Relaxed structures from a DFT study of interstitial O near the interface of amorphous Al2O3 on amorphous SiO2

They can include metastable forms and reference structures, such as a clean host or a free molecule. Learned potentials proposed many of the starting structures, and made any amorphous part.

A periodic cell (Al104O297Si70, charge -1, net moment 1 μB), relaxed in HSE06:
471
Lattice="11 11 0 -11 11 0 0 0 24.3453" pbc="T T T"
Al 2.367 19.426 0.041
Al 2.511 2.858 0.12
Al 1.876 8.969 0.087
Al -5.598 11.997 0.107
Al 5.343 12.034 0.119
Al 2.487 13.907 0.166
O 2.895 17.359 0.195
O 1.01 1.948 0.314
Si -3.865 7.477 0.258
Si 7.036 7.469 0.304
O -6.841 8.762 0.333
O 3.862 8.891 0.288
Si -2.007 5.3 0.389
O 3.042 6.046 0.381
O 1.001 13.054 0.427
Si -2.188 16.205 0.43
Al -4.892 4.906 0.546
O -0.056 9.491 0.549
O -6.874 13.147 0.476
O 4.095 13.22 0.512
O -8.683 10.318 0.603
Al -5.085 15.859 0.624
O 2.204 10.644 0.667
Al -0.483 2.859 0.848
Al -10.206 11.236 0.774
Al 0.454 11.298 0.814
Al -0.492 13.862 0.869
Al -1.006 7.946 1.091
O -1.503 1.539 1.211
O -3.259 4.447 1.156
O -4.932 6.616 1.189
O 6.006 6.569 1.234
O -2.864 8.359 1.215
O -1.324 12.353 1.222
O -3.421 15.391 1.155
Al -1.181 18.787 1.206
O 8.064 8.346 1.257
O -1.392 6.162 1.646
Al -7.205 10.066 1.58
Al 3.664 10.196 1.566
O -1.505 17.073 1.65
O 1.815 8.091 1.661
O -5.842 11.184 1.712
O 5.1 11.23 1.73
O 1.882 19.008 1.694
O 2.606 3.521 1.781
O 2.659 14.763 1.775
Al 2.412 6.45 1.931
Al 2.397 17.321 1.924
O 5.497 15.168 2.022
O -5.604 15.095 2.105
Al -6.83 13.891 2.171
Al 4.214 14.032 2.156
O -0.079 3.596 2.402
O -0.13 14.57 2.435
O -10.398 10.877 2.531
O 0.526 10.907 2.64
Al -2.434 12.216 2.57
Al 8.51 12.298 2.572
O -0.475 19.523 2.577
O -0.502 8.467 2.679
Al -3.536 9.062 2.829
Al 7.417 9.133 2.845
O -3.471 10.814 2.773
O 7.481 10.875 2.778
O 1.253 5.564 2.934
Al -5.552 6.79 2.92
Al 1.171 9.241 2.911
O 1.158 16.562 2.898
Al 1.257 20.205 2.859
Al -3.823 4.16 2.96
Al -0.652 5.225 2.968
Al 5.416 6.814 2.971
O -5.154 8.465 2.988
O 5.844 8.472 3.03
O -3.877 13.252 3.014
Al -3.899 15.113 2.995
Al -0.708 16.185 2.982
O 7.093 13.311 3.073
Al 1.53 3.705 3.18
O 3.674 6.535 3.238
O -7.928 9.902 3.167
O 3.024 9.929 3.174
Al -5.04 11.84 3.234
Al 5.912 11.907 3.238
Al 1.514 14.726 3.176
O 3.692 17.454 3.187
O -6.569 12.955 3.634
O 4.421 13.072 3.619
O -2.219 4.437 3.689
O -2.276 15.421 3.69
Al 0.309 0.894 3.941
O 1.634 2.018 3.941
O -4.634 5.623 3.937
O 1.652 13.056 3.905
O -4.664 16.608 3.947
Al 0.311 11.945 4.006
O -1.432 12.386 4.015
O 9.586 12.366 3.988
O -2.608 8.373 4.125
O 8.416 8.429 4.088
O -0.839 17.28 4.333
Al -0.798 19.009 4.322
O 2.788 4.076 4.421
O -0.763 6.249 4.382
Al -0.804 7.974 4.369
O 2.731 15.124 4.446
O 0.977 19.571 4.505
O 0.963 8.597 4.562
Al -7.122 10.31 4.669
Al 3.845 10.322 4.662
O -5.429 10.835 4.673
O 5.529 10.887 4.672
Al 3.017 5.771 4.762
Al 3.056 16.791 4.785
Al -7.846 13.348 4.984
Al 3.146 13.386 4.976
Al -1.844 5.181 5.348
Al -1.895 16.204 5.34
Al -1.597 2.371 5.434
O -0.139 3.308 5.45
O -10.761 10.903 5.469
O 0.231 10.946 5.523
Al -1.625 13.365 5.47
O -0.139 14.26 5.465
O -7.428 8.823 5.604
O 3.562 8.845 5.615
O -8.001 11.539 5.604
O 2.982 11.571 5.596
O 4.385 5.723 5.832
Al -4.762 5.943 5.761
Al -3.106 8.212 5.821
Al 7.885 8.227 5.786
O 4.418 16.734 5.836
Al -4.8 16.95 5.765
O -2.983 6.382 6.018
Al 1.887 8.351 5.978
O -3.011 17.405 6.009
Al 1.883 19.357 5.954
O -2.633 3.648 6.061
O 1.993 6.61 6.125
O -3.021 10.039 6.13
O 7.968 10.048 6.106
O -2.643 14.667 6.073
O 2.004 17.619 6.118
O -4.879 7.728 6.196
O 6.1 7.742 6.159
O -1.169 8.337 6.22
Al -4.488 11.037 6.22
Al 6.497 11.048 6.21
O -1.164 19.351 6.187
Al 9.689 10.426 6.447
Al -1.308 10.431 6.472
Al -9.405 11.165 6.584
Al 1.606 11.172 6.609
O -4.439 12.68 6.587
O 6.559 12.675 6.624
O -7.483 13.968 6.691
O 3.515 13.994 6.688
O -0.713 16.48 6.717
O -0.706 5.468 6.766
O -1.554 12.232 6.798
O 9.485 12.228 6.759
Al -6.264 8.538 6.882
Al 4.732 8.552 6.878
Al -0.036 14.93 7.043
O -4.92 15.605 7.027
O 6.097 15.601 7.027
Al -0.027 3.917 7.053
Al -3.911 14.18 7.158
Al 7.107 14.177 7.158
Al 4.318 4.562 7.264
O -9.303 9.524 7.345
O -5.401 10.012 7.261
O 5.607 10.013 7.26
Al 4.339 15.565 7.27
O 1.704 9.53 7.364
Al -1.192 6.914 7.619
Al -1.191 17.917 7.601
O 1.266 1.457 7.712
O 1.542 4.238 7.698
O 1.27 12.468 7.731
O 1.531 15.251 7.693
Al 1.826 5.954 7.821
Al 1.835 16.961 7.819
O -0.874 10.477 8.209
O 10.12 10.475 8.19
Al 2.506 13.83 8.248
Al -0.495 1.306 8.336
Al 2.513 2.814 8.251
O 3.522 5.876 8.34
Al -0.497 12.315 8.347
O 3.528 16.878 8.336
O -0.879 3.098 8.398
O -0.879 14.114 8.396
O 0.461 6.967 8.467
O -2.244 8.116 8.537
O -7.001 8.753 8.515
O 4.007 8.755 8.519
O 0.457 17.959 8.456
O -2.234 19.117 8.525
O -2.292 16.697 8.748
O -2.297 5.696 8.766
Al -8.567 9.386 9.007
Al 2.439 9.384 9.016
Al -5.294 9.608 8.998
Al 5.713 9.606 8.995
O -3.658 14.303 8.959
O 7.352 14.302 8.963
O -6.758 14.623 8.982
O 4.248 14.631 8.984
Al -2.071 9.709 9.236
Al 8.934 9.709 9.231
Al -2.029 4.049 9.348
O -3.686 10.385 9.334
O 7.321 10.381 9.334
Al -2.037 15.052 9.345
Al -3.264 6.998 9.417
Al -3.252 18.001 9.413
O -4.785 7.919 9.63
O 6.224 7.914 9.625
O -5.949 11.112 9.722
O 5.058 11.111 9.718
Al -5.183 14.65 9.841
Al 5.827 14.652 9.841
O 1.929 2.722 9.944
O 1.93 13.734 9.945
O -8.576 10.854 9.969
O 2.427 10.857 9.971
Al 3.705 5.334 10.122
Al 3.711 16.332 10.121
O -0.169 1.023 10.18
O 1.753 5.449 10.193
Al 0.682 6.876 10.239
O -0.171 12.033 10.185
O 1.753 16.453 10.192
Al 0.675 17.873 10.234
O 1.898 8.209 10.303
O 1.893 19.207 10.296
O -5.391 16.288 10.4
O 5.614 16.292 10.398
Al -4.34 11.638 10.521
Al 6.666 11.637 10.518
O -1.487 9.87 10.844
O 9.519 9.865 10.841
Al -9.425 12.233 10.811
Al 1.58 12.24 10.806
O -1.242 4.151 10.899
O -2.716 12.222 10.919
O 8.289 12.217 10.922
O -1.258 15.156 10.898
O -3.223 6.744 11.147
O 4.004 6.867 11.111
Al -6.986 10.82 11.108
Al 4.021 10.823 11.101
O -5.086 13.409 11.115
O 5.919 13.407 11.113
O -3.219 17.74 11.143
O 4.001 17.865 11.114
Al -5.147 6.968 11.22
Al 5.856 6.963 11.215
O -0.677 7.248 11.188
Si -1.357 11.415 11.203
Si 9.647 11.411 11.205
O -0.679 18.247 11.191
Al 1.522 3.95 11.28
Al 1.529 14.954 11.283
Si 2.933 7.977 11.612
Si 2.926 18.973 11.608
O 3.322 4.142 11.692
O 3.329 15.149 11.689
O -7.32 9.313 11.87
O 3.682 9.32 11.873
O -5.205 10.917 11.947
O 5.805 10.911 11.943
O 3.1 11.994 12.045
Si -1.944 7.07 12.146
O -7.924 11.969 12.068
O 0.937 2.356 12.191
O 0.94 13.354 12.193
Si -1.947 18.067 12.152
O -3.413 3.974 12.267
O -3.423 14.981 12.278
Si -1.833 4.285 12.398
Si -1.841 15.284 12.399
O 0.907 4.935 12.614
Si -4.578 13.955 12.615
Si 6.432 13.95 12.611
O 0.913 15.934 12.619
O -0.831 11.621 12.714
O 10.176 11.62 12.716
O 2.005 7.361 12.759
O 6.007 7.75 12.783
O -4.989 7.762 12.784
O 1.998 18.362 12.759
O -1.741 5.749 13.049
O -2.42 8.243 13.146
O -1.739 16.746 13.053
O -2.432 19.229 13.163
Si -0.218 2.004 13.311
Si 3.694 4.013 13.287
Si -0.22 13 13.309
O 5.308 14.851 13.346
Si 3.706 15.019 13.282
O -1.266 3.194 13.413
O -1.267 14.193 13.409
O -5.704 14.849 13.351
Si -4.921 11.236 13.506
Si 6.082 11.231 13.503
O -4.16 12.68 13.521
O 6.846 12.674 13.519
Si 1.647 5.975 13.56
Si 1.653 16.975 13.564
Si -7.773 12.09 13.7
Si 3.237 12.1 13.677
Si -3.919 8.406 13.789
Si 7.065 8.393 13.802
O -7.899 13.673 14.006
O 3.109 13.68 13.996
O 3.082 16.306 14.045
O 3.069 5.298 14.05
O -4.113 10.008 14.117
O 6.877 9.997 14.122
O -6.361 11.485 14.192
O 4.64 11.489 14.182
O -8.884 11.184 14.429
O 2.106 11.187 14.365
O 0.161 1.736 14.849
O 0.689 6.426 14.754
O 0.144 12.722 14.848
O 0.706 17.414 14.773
O -3.968 7.718 15.248
O 6.985 7.704 15.263
Si 1.092 11.627 15.548
Si -9.951 11.607 15.573
O 0.203 21.366 16.112
Si -0.015 6.511 16.182
O 0.306 10.384 16.165
Si 0.005 17.521 16.201
O -1.222 5.442 16.369
O -0.622 7.994 16.428
O -1.163 16.422 16.436
O -0.648 18.983 16.43
O 1.957 12.357 16.674
Si -4.135 7.829 16.841
O -9.16 12.245 16.801
Si 6.849 7.802 16.863
O -5.603 7.292 17.242
Si -0.283 9.341 17.248
Si -0.324 20.337 17.241
O 1.129 6.211 17.267
O 5.419 7.191 17.306
O -3.901 9.399 17.3
O 7.06 9.381 17.308
O 1.155 17.298 17.299
O -3.213 6.698 17.537
O -2.854 12.174 17.546
O -3.158 17.725 17.543
O 8.136 12.152 17.575
O 1.753 14.763 17.617
O 1.639 3.667 17.65
Si -2.176 5.479 17.686
Si -2.144 16.495 17.732
O -2.827 3.975 17.863
O 3.16 8.125 17.885
O -7.799 8.308 17.91
O -2.827 15.002 17.868
O 9.42 9.949 18.026
O -1.546 9.979 18.001
Si -3.027 10.584 18.044
Si 1.916 13.223 18.012
Si 1.85 2.152 18.112
Si 7.938 10.559 18.059
Si 1.844 5.155 18.231
O 3.419 5.539 18.248
Si 1.885 16.238 18.247
Si 4.205 6.967 18.317
Si -6.777 7.11 18.298
O 3.44 16.683 18.276
O 0.73 8.98 18.435
O 0.721 20.015 18.414
Si -3.006 13.517 18.514
Si 7.998 13.499 18.543
O -7.713 12.982 18.836
O 3.298 12.989 18.816
O -1.257 5.974 18.922
Si 2.242 8.925 18.931
Si -8.794 8.979 18.982
O 2.794 10.426 18.973
O 0.728 12.667 18.98
O -1.259 16.975 19.005
O -4.492 13.285 19.15
O 0.747 1.61 19.19
O 6.517 13.273 19.191
O -8.345 10.48 19.255
O -3.699 10.787 19.519
O 7.261 10.755 19.527
O 1.107 5.176 19.681
O 1.136 16.208 19.69
O -1.95 2.446 19.797
O -6.279 7.269 19.846
Si 3.324 11.694 19.791
O -1.966 13.453 19.773
O 4.653 7.136 19.875
Si -7.663 11.768 19.909
Si 6.322 11.947 20.128
Si -4.663 11.969 20.1
Si -0.341 5.693 20.222
O -6.153 11.401 20.191
O 4.817 11.421 20.222
Si -0.304 16.69 20.283
O 2.333 19.089 20.33
O 2.351 8.159 20.35
Si 0.707 12.246 20.557
Si 0.809 1.363 20.809
O -0.295 11.009 20.824
O 2.251 11.953 20.993
O -1.281 4.694 21.065
Si -7.335 7.513 21.061
Si 3.64 7.505 21.104
O -1.184 15.631 21.113
Si -1.411 3.118 21.187
O -0.041 6.873 21.236
O -8.605 12.197 21.176
Si -1.378 14.061 21.166
O -0.016 0.104 21.361
O 0.102 13.458 21.424
O -0.013 17.814 21.37
O 0.097 2.62 21.508
O 6.648 12.34 21.626
O -4.375 12.404 21.601
O 3.384 17.192 21.924
O 3.336 6.229 22.025
O -6.706 8.635 22.037
O 4.322 8.665 21.986
O -1.084 19.949 22.108
O -1.093 8.947 22.186
Si -0.927 10.526 22.251
O -2.39 2.778 22.416
O -2.338 13.723 22.409
Si -0.051 7.761 22.569
Si 10.088 10.475 22.57
O -2.386 11.116 22.604
Si -0.001 18.845 22.603
O 8.652 11.178 22.729
Si -3.268 12.452 22.755
Si 7.721 12.486 22.804
O 1.432 8.283 22.934
O 1.502 19.343 22.92
O 2.575 3.979 23.195
Si -5.962 9.18 23.33
O -5.896 10.752 23.324
O 5.027 10.787 23.346
O 2.536 15.069 23.266
Si 3.466 16.37 23.317
Si 3.478 5.302 23.354
Si 4.869 9.213 23.373
O 0.107 11.013 23.392
O -4.545 8.421 23.521
O -5.951 15.871 23.525
O 5.006 15.958 23.602
O 6.281 8.439 23.663
O -3.094 6.235 23.872
O -0.662 7.079 23.909
O -3.074 17.301 23.914
O -0.537 18.335 24.04
O -0.229 21.442 24.017
O -0.983 4.213 24.215
O -4.024 12.633 24.162
O 6.893 12.714 24.163
O -1.118 15.173 24.256

A periodic cell (Al104O297Si70, charge -2), relaxed in HSE06:
471
Lattice="11 11 0 -11 11 0 0 0 24.3453" pbc="T T T"
Al 2.378 19.379 0.045
Al 2.503 2.864 0.14
Al 1.759 8.883 0.124
Al -5.608 12.017 0.1
Al 5.344 12.021 0.131
Al 2.513 13.92 0.186
O 2.924 17.372 0.181
O 0.997 1.966 0.317
Si -1.837 5.513 0.301
Si 7.057 7.449 0.287
Si -3.882 7.551 0.28
O -6.849 8.792 0.309
O 3.922 8.824 0.341
O 3.045 6.004 0.407
Si -2.168 16.174 0.434
Al -4.729 5.001 0.486
O 0.011 9.367 0.508
O 1.062 13.051 0.519
O -6.885 13.154 0.499
O 4.124 13.237 0.525
O -8.722 10.309 0.621
O 2.22 10.572 0.571
Al -5.072 15.845 0.63
Al 0.464 11.207 0.671
Al -0.492 2.927 0.829
Al -10.237 11.254 0.773
Al -0.468 13.822 0.871
O -1.484 1.58 1.198
O -3.113 4.56 1.161
O 6.034 6.558 1.233
O -4.947 6.686 1.199
Al -0.981 8.051 1.152
O 8.079 8.337 1.24
O -2.865 8.39 1.248
O -1.386 12.379 1.208
O -3.41 15.374 1.162
Al -1.17 18.763 1.196
Al 3.651 10.168 1.532
Al -7.224 10.085 1.564
O -1.49 17.054 1.649
O -1.283 6.248 1.684
O 1.815 8.039 1.723
O -5.84 11.181 1.7
O 5.09 11.218 1.734
O 1.907 18.978 1.703
O 2.602 3.528 1.8
O 2.723 14.851 1.774
O 5.6 15.212 1.948
Al 2.427 17.277 1.917
Al 2.446 6.426 1.965
Al 4.292 14.109 2.127
O -5.597 15.092 2.114
Al -6.833 13.898 2.189
O -0.059 3.646 2.391
O -0.106 14.57 2.432
O -10.42 10.871 2.53
O 0.537 10.926 2.564
Al -2.442 12.222 2.569
Al 8.521 12.313 2.55
O -0.461 19.509 2.559
O -0.574 8.548 2.774
Al 7.436 9.142 2.826
O -3.477 10.818 2.801
O 7.496 10.886 2.754
Al 1.266 20.199 2.833
Al -3.753 4.196 2.899
Al -5.538 6.8 2.928
Al -3.54 9.065 2.871
Al 1.117 9.249 2.888
O 1.171 16.566 2.915
Al -0.635 5.253 2.998
Al 5.449 6.809 2.969
O -5.165 8.481 3.033
O 5.879 8.464 3.048
O -3.885 13.251 3.034
O 7.116 13.331 3.043
Al -3.887 15.104 3
Al -0.688 16.174 2.987
O 1.322 5.565 3.056
O 3.014 9.947 3.148
Al 1.534 3.693 3.209
O 3.721 6.517 3.241
O -7.93 9.91 3.16
Al -5.04 11.832 3.232
Al 5.918 11.93 3.213
Al 1.539 14.726 3.159
O 3.71 17.442 3.189
O -6.572 12.935 3.635
O 4.456 13.131 3.596
O -2.186 4.445 3.718
O -2.261 15.406 3.694
Al 0.305 0.882 3.94
O 1.631 2.002 3.949
O -4.608 5.638 3.942
Al 0.323 11.943 3.94
O 1.669 13.06 3.892
O -1.419 12.392 4.001
O 9.59 12.377 3.98
O -4.641 16.6 3.952
O 8.437 8.446 4.077
O -2.645 8.357 4.175
O -0.841 17.282 4.33
Al -0.787 19.01 4.307
O 2.824 4.038 4.433
O -0.755 6.268 4.419
Al -0.814 7.993 4.416
O 2.732 15.128 4.456
O 0.979 19.581 4.493
O 0.971 8.616 4.566
Al 3.847 10.329 4.623
Al 2.997 5.753 4.731
Al -7.117 10.302 4.661
O -5.43 10.839 4.684
O 5.531 10.911 4.651
Al 3.059 16.793 4.778
Al -7.836 13.326 4.992
Al 3.164 13.395 4.954
Al -1.891 16.205 5.336
Al -1.589 2.384 5.423
Al -1.84 5.196 5.367
Al -1.61 13.38 5.446
O -0.119 3.305 5.457
O -10.764 10.899 5.472
O 0.233 10.964 5.491
O -0.139 14.294 5.453
O -7.428 8.819 5.603
O 3.576 8.858 5.596
O -7.998 11.526 5.608
O 3 11.581 5.576
O 4.373 5.714 5.821
Al -4.755 5.945 5.76
Al 7.885 8.228 5.767
O 4.42 16.739 5.835
Al -4.807 16.949 5.761
Al -3.116 8.221 5.863
Al 1.88 19.362 5.943
Al 1.906 8.357 5.958
O -3.01 17.409 6.006
O -2.615 3.656 6.081
O -2.973 6.388 6.066
O 1.996 6.615 6.115
O 7.965 10.05 6.095
O -2.643 14.667 6.073
O 2.001 17.625 6.112
O -4.88 7.721 6.231
O 6.101 7.742 6.154
O -1.167 8.354 6.245
O -3.023 10.052 6.159
Al -4.495 11.043 6.229
Al 6.495 11.056 6.19
O -1.162 19.353 6.187
Al 9.684 10.43 6.441
Al -1.301 10.45 6.457
Al -9.407 11.164 6.583
Al 1.612 11.182 6.573
O -4.453 12.681 6.616
O 6.565 12.678 6.625
O 9.488 12.234 6.75
O -7.48 13.953 6.706
O 3.522 13.996 6.685
O -0.715 16.49 6.72
O -0.694 5.465 6.784
O -1.542 12.249 6.782
Al -6.272 8.536 6.887
Al 4.736 8.565 6.86
Al -0.037 14.94 7.038
O -4.925 15.61 7.032
O 6.098 15.601 7.029
Al -0.024 3.911 7.06
O 5.614 10.021 7.25
Al -3.911 14.185 7.157
Al 7.112 14.18 7.157
Al 4.309 4.564 7.255
O -9.306 9.523 7.344
O 1.713 9.542 7.345
O -5.411 10.013 7.264
Al 4.339 15.569 7.262
Al -1.196 6.916 7.621
Al -1.193 17.931 7.591
O 1.265 1.453 7.718
O 1.545 4.239 7.705
O 1.275 12.468 7.715
O 1.53 15.257 7.69
Al 1.819 5.961 7.796
Al 1.832 16.968 7.807
O -0.877 10.49 8.199
O 10.112 10.48 8.188
Al 2.504 13.832 8.233
Al -0.499 1.305 8.331
Al 2.513 2.814 8.257
O 3.51 5.879 8.337
Al -0.492 12.323 8.331
O 3.523 16.883 8.333
O -0.876 3.095 8.407
O -0.873 14.121 8.393
O 0.463 6.971 8.468
O -2.252 8.119 8.539
O -7.006 8.753 8.523
O 4.01 8.76 8.505
O 0.456 17.964 8.456
O -2.233 19.121 8.53
O -2.292 5.698 8.78
O -2.295 16.701 8.751
Al -8.574 9.384 9.005
Al 2.437 9.386 8.997
Al -5.299 9.609 8.999
Al 5.712 9.609 8.983
O -3.656 14.308 8.961
O 7.354 14.303 8.965
O -6.765 14.635 8.993
O 4.247 14.641 8.986
Al -2.075 9.718 9.22
Al 8.93 9.712 9.229
O -3.691 10.389 9.334
O 7.318 10.385 9.332
Al -2.035 15.056 9.339
Al -2.027 4.049 9.351
Al -3.267 6.999 9.419
Al -3.253 18.003 9.413
O -4.788 7.922 9.637
O 6.223 7.919 9.626
O -5.955 11.114 9.725
O 5.055 11.112 9.712
Al -5.183 14.656 9.838
Al 5.828 14.656 9.836
O 1.931 13.735 9.935
O 1.927 2.721 9.951
O -8.582 10.851 9.973
O 2.425 10.852 9.965
Al 3.699 5.333 10.114
Al 3.709 16.33 10.113
O -0.174 1.019 10.181
O 1.75 5.448 10.213
Al 0.684 6.876 10.235
O -0.172 12.038 10.176
O 1.75 16.453 10.197
Al 0.67 17.872 10.232
O 1.899 8.212 10.297
O 1.887 19.207 10.298
O -5.391 16.291 10.402
O 5.616 16.294 10.4
Al -4.344 11.64 10.52
Al 6.662 11.637 10.513
O -1.486 9.871 10.83
O 9.512 9.864 10.841
Al -9.432 12.232 10.811
Al 1.58 12.241 10.793
O -1.245 4.146 10.906
O -2.719 12.22 10.922
O 8.284 12.217 10.924
O -1.261 15.155 10.896
O 4.001 6.869 11.107
Al -6.992 10.818 11.107
Al 4.016 10.817 11.091
O -5.087 13.411 11.114
O 5.918 13.409 11.11
O -3.22 17.746 11.145
O 3.998 17.862 11.111
O -3.224 6.745 11.15
Al -5.149 6.969 11.22
Al 5.852 6.965 11.212
O -0.672 7.246 11.193
Si -1.356 11.416 11.193
Si 9.642 11.41 11.204
O -0.678 18.247 11.201
Al 1.523 3.95 11.29
Al 1.529 14.953 11.278
Si 2.929 7.976 11.608
Si 2.923 18.97 11.606
O 3.322 4.138 11.7
O 3.328 15.147 11.687
O -7.324 9.31 11.872
O 3.677 9.32 11.876
O -5.209 10.917 11.947
O 5.803 10.908 11.937
O 3.104 11.999 12.031
Si -1.943 7.069 12.146
O -7.928 11.966 12.071
O 0.932 2.35 12.196
O 0.941 13.351 12.185
Si -1.95 18.065 12.157
O -3.418 3.975 12.276
O -3.424 14.979 12.282
Si -1.836 4.284 12.403
Si -1.841 15.28 12.397
O 0.909 4.923 12.636
Si 6.427 13.948 12.609
Si -4.58 13.953 12.614
O 0.912 15.927 12.621
O -0.828 11.616 12.705
O 10.167 11.617 12.717
O 2.004 7.355 12.757
O 6 7.746 12.785
O -4.992 7.762 12.784
O 2 18.358 12.761
O -1.742 5.749 13.052
O -2.42 8.244 13.145
O -1.741 16.741 13.054
O -2.439 19.218 13.178
Si -0.225 1.999 13.314
Si 3.694 4.01 13.292
Si -0.217 12.995 13.302
O 5.302 14.846 13.347
Si 3.701 15.014 13.28
O -1.271 3.191 13.418
O -1.266 14.186 13.404
O -5.704 14.845 13.357
Si -4.926 11.234 13.505
Si 6.077 11.227 13.497
O -4.164 12.678 13.522
O 6.84 12.671 13.516
Si 1.651 5.973 13.569
Si 1.651 16.971 13.563
Si -7.778 12.086 13.702
Si 3.232 12.095 13.663
Si -3.919 8.406 13.787
Si 7.054 8.387 13.809
O -7.9 13.669 14.01
O 3.103 13.673 13.99
O 3.079 16.3 14.047
O 3.075 5.298 14.057
O -4.116 10.007 14.116
O 6.871 9.995 14.121
O -6.366 11.479 14.193
O 4.633 11.484 14.175
O 2.097 11.173 14.333
O -8.893 11.18 14.427
O 0.704 6.429 14.771
O 0.149 12.716 14.84
O 0.703 17.417 14.768
O 0.149 1.728 14.852
O -3.969 7.716 15.245
O 6.954 7.708 15.274
Si 1.1 11.616 15.532
Si -9.948 11.612 15.58
Si -0.013 6.508 16.195
O 0.309 10.381 16.156
Si 0.005 17.519 16.2
O 0.212 21.385 16.157
O -1.229 5.444 16.363
O -0.611 7.993 16.445
O -1.18 16.436 16.418
O -0.627 18.99 16.437
O 1.995 12.34 16.637
Si -4.149 7.82 16.837
O -9.13 12.281 16.773
Si 6.823 7.796 16.876
O -5.62 7.274 17.219
O 1.114 6.195 17.291
O 5.4 7.171 17.327
O -3.917 9.387 17.305
Si -0.282 9.35 17.253
O 7.032 9.374 17.327
O 1.151 17.263 17.291
Si -0.326 20.338 17.266
O -3.232 6.68 17.526
O -2.871 12.172 17.52
O -3.167 17.729 17.545
O 8.128 12.136 17.582
O 1.733 14.725 17.617
O 1.589 3.663 17.712
Si -2.193 5.461 17.673
Si -2.153 16.496 17.721
O -2.834 3.953 17.842
O -2.846 15.007 17.834
O 3.121 8.078 17.893
O -7.839 8.244 17.882
O 9.398 9.928 18.038
O -1.559 9.982 17.979
Si -3.041 10.585 18.035
Si 1.913 13.18 17.995
Si 1.838 2.138 18.118
Si 7.918 10.549 18.077
Si 1.874 16.2 18.243
Si 1.816 5.153 18.28
O 3.398 5.514 18.292
Si 4.185 6.946 18.342
Si -6.791 7.071 18.278
O 3.435 16.638 18.267
O 0.73 9.018 18.448
O 0.71 20.014 18.447
Si -3.027 13.52 18.485
Si 7.988 13.487 18.544
O 3.288 12.962 18.815
O -1.291 5.941 18.922
Si 2.241 8.912 18.947
O 0.722 12.575 18.919
O -7.733 12.985 18.858
Si -8.785 8.959 18.967
O 2.872 10.381 18.966
O -1.257 16.971 18.989
O -4.517 13.287 19.108
O 0.732 1.526 19.153
O -8.285 10.455 19.167
O 6.503 13.273 19.18
O -3.711 10.8 19.505
O 7.236 10.76 19.541
O 1.073 5.208 19.725
O -1.993 13.471 19.742
O 1.124 16.186 19.683
O -1.965 2.436 19.802
O -6.279 7.251 19.816
Si 3.315 11.672 19.801
O 4.633 7.146 19.893
Si -7.664 11.737 19.892
Si -4.668 11.989 20.089
Si 6.311 11.966 20.146
Si -0.397 5.688 20.241
O -6.153 11.407 20.199
O 4.805 11.459 20.282
Si -0.314 16.677 20.279
O 2.357 19.104 20.334
O 2.326 8.149 20.372
Si 0.666 12.213 20.52
Si 0.788 1.324 20.781
O -0.394 11.03 20.779
O 2.205 11.892 20.966
O -1.323 4.669 21.082
Si -7.308 7.514 21.054
Si 3.619 7.5 21.131
Si -1.374 14.062 21.132
O -1.229 15.642 21.102
Si -1.389 3.086 21.191
O -0.182 6.897 21.237
O -8.638 12.097 21.154
O 0.135 13.519 21.291
O -0.112 0.132 21.353
O 0.152 2.647 21.427
O 0.009 17.796 21.363
O 6.674 12.4 21.624
O -4.371 12.462 21.573
O 3.419 17.197 21.921
O 3.352 6.202 22.03
O -6.656 8.64 22.006
O 4.285 8.662 22.017
O -1.064 19.923 22.098
O -1.027 9.016 22.276
Si -0.924 10.615 22.29
O -2.285 13.678 22.395
O -2.276 2.671 22.464
Si -0.121 7.732 22.607
Si 10.046 10.449 22.573
O -2.461 11.067 22.589
Si 0.025 18.828 22.597
O 8.573 11.074 22.743
Si -3.269 12.444 22.741
Si 7.733 12.444 22.825
O 1.523 19.339 22.913
O 1.406 8.041 23.011
O 2.586 3.961 23.196
Si -5.968 9.226 23.314
O -5.955 10.8 23.296
O 0.054 11.34 23.29
O 2.605 15.07 23.273
Si 3.531 16.375 23.319
Si 3.485 5.285 23.367
Si 4.873 9.18 23.407
O 5.047 10.756 23.369
O -4.532 8.524 23.548
O -5.942 15.859 23.534
O 6.301 8.397 23.625
O 5.076 16.004 23.601
O -3.19 6.26 23.885
O -0.864 6.995 23.899
O -3.046 17.277 23.913
O -0.505 18.323 24.037
O -0.252 21.457 24.006
O -4.047 12.661 24.135
O -0.903 4.303 24.183
O 6.903 12.693 24.176
O -1.095 15.149 24.26
